Calculated properties

GGA-PBEsol gives Ta_Hf in Al2 Co1 Hf1 in P4/mmm, No. 123 (on 1 of 8 sublattice sites) (remark: doubtful) a net magnetic moment of the simulation cell (spin only) of 2.34 μB. r2SCAN meta-GGA predicts that V_Cs⁰ in β-CsBiS₂ (simulation box of 32 atoms) has a net magnetic moment of the simulation cell (spin only) of 0.999 μB and a maximum local spin moment of 0.139 μB. r2SCAN+rVV10 predicts that Ru_Se (site 2 of 2) in 3R-GaSe (on 1 of 14 sublattice sites) has a net magnetic moment of the simulation cell (spin only) of 2 μB and a maximum local spin moment of 1.685 μB. MS0 gives P substituting for O in AlVO4 in F-43m (1 in 16) a net magnetic moment of the simulation cell (spin only) of 1 μB and a maximum local spin moment of 0.354 μB. GGA-PBEsol gives Zr substituting for Bi in Cs2LiBiCl6 in Fm-3m (1 in 4) a net magnetic moment of the simulation cell (spin only) of 0.957 μB and a maximum local spin moment of 0.564 μB. r2SCAN meta-GGA predicts that Mg_Ag in Ag3 Na1 Te4 Ti1 in P4̄3m, No. 215 (on 1 of 12 sublattice sites) has a net magnetic moment of the simulation cell (spin only) of 1 μB and a maximum local spin moment of 0.544 μB. r2SCAN meta-GGA gives Pt_Mg in wurtzite MgSe (on 1 of 24 sublattice sites) a net magnetic moment of the simulation cell (spin only) of 2 μB and a maximum local spin moment of 0.959 μB. r2SCAN+rVV10 gives Se_Cl in Cl6 Cs2 Fe1 Na1 in I4/mmm, No. 139 (on 1 of 18 sublattice sites) a net magnetic moment of the simulation cell (spin only) of 14 μB and a maximum local spin moment of 4.063 μB. GGA-PBEsol gives N_C in C1 Co1 Y1 in P4₂/mmc, No. 131 (on 1 of 8 sublattice sites) (remark: doubtful) a net magnetic moment of the simulation cell (spin only) of 0.000 μB. AK13 predicts that Cd_Ga (site 3 of 3) in Cu4 Ga3 O8 Sc1 in P2/m, No. 10 (on 1 of 6 sublattice sites) has a net magnetic moment of the simulation cell (spin only) of 1 μB and a maximum local spin moment of 0.127 μB. r2SCAN+D3(BJ)-ATM predicts that Cl_O (site 3 of 4) in Ge2 O7 Sr1 Zr1 in C2, No. 5 (on 1 of 21 sublattice sites) has a net magnetic moment of the simulation cell (spin only) of 1 μB and a maximum local spin moment of 0.153 μB. WC gives Al_As⁰ in Al2 As1 Ga2 P3 in Cmm2, No. 35 (simulation box of 32 atoms) (remark: doubtful: the moment doesn't fit the electron count, so bands are partly filled on this k-mesh) a net magnetic moment of the simulation cell (spin only) of 1.875 μB and a maximum local spin moment of 0.496 μB. r2SCAN+D3(BJ) predicts that a neutral Hf vacancy in Hf3S5Te in P31m (54-atom cell) (remark: doubtful: the cell, or its vacuum, may be too small for this result) has a net magnetic moment of the simulation cell (spin only) of 1.901 μB and a maximum local spin moment of 0.744 μB. WC predicts that Cd_Cu (site 2 of 5) in Ag4 Co3 Cu5 in P3m1, No. 156 (dopant: Cd, 20%) (remark: doubtful) has a net magnetic moment of the simulation cell (spin only) of 4.938 μB. r2SCAN meta-GGA gives Ta_Cu in chalcopyrite CuInS₂ in I4̄2d, No. 122 (on 1 of 8 sublattice sites) (remark: doubtful: the moment doesn't fit the electron count, so bands are partly filled on this k-mesh) a net magnetic moment of the simulation cell (spin only) of 1.037 μB and a maximum local spin moment of 0.586 μB. r2SCAN+rVV10 predicts that Cr_Te⁰ (site 1 of 2) in Cr1 Cs1 Te2 in R3m, No. 160 (simulation box of 28 atoms) has a net magnetic moment of the simulation cell (spin only) of 29 μB and a maximum local spin moment of 4.162 μB.